one Sc atom on free-standing pristine graphene, where it lands / r2SCAN+rVV10 (remark: the spin state depends on the k-mesh) / Hirshfeld magnetic moment of Sc 1.60 μB / net spin magnetization 3 μB